Simulation summary

According to DFT (r2SCAN), SrCu2Ga [R-3m] has an incompressibility of 61 GPa.

According to DFT (r2SCAN), Fe2P-type Pt2Ge [P-62m] has an incompressibility of 186 GPa.

According to DFT (LDA), α-PdSn2 has an incompressibility of 105 GPa.

According to DFT (r2SCAN), Zr4Ru2In5 [P2/m] has an incompressibility of 100 GPa.

At the DFT (r2SCAN) level, HfPtAl [P-62c] shows an incompressibility of 175 GPa.

At the r²SCAN+rVV10 level, Zr3Pd4 [R-3] shows an incompressibility of 162 GPa.

According to r²SCAN+rVV10, Rb4BaI6 [R-3c] has an incompressibility of 12 GPa.

At the r²SCAN+U level, Ni2GaO2(BO3) [Pbam] shows an incompressibility of 188 GPa.

According to DFT (r2SCAN), Bi5Pt2O12 [C2/m] has an incompressibility of 117 GPa.

According to DFT (r2SCAN), YAlSe3 [Pm] has an incompressibility of 31 GPa.

According to DFT (r2SCAN), Tl2GeF6 [P-3m1] has an incompressibility of 32 GPa.

At the r²SCAN+rVV10 level, Y2Hf2N3 [C2/m] shows an incompressibility of 170 GPa.

According to DFT (r2SCAN), VFeCo4Ga2 [P4/mmm] has an incompressibility of 194 GPa.

According to r²SCAN+rVV10, ordered Mg0.5Zn0.5Ag [Fm-3m] has an incompressibility of 93 GPa.

According to r²SCAN+rVV10, yavapaiite-type BaGe(PO4)2 has an incompressibility of 84 GPa.

According to DFT (r2SCAN), Pd7Te3 [C2/m] has an incompressibility of 109 GPa.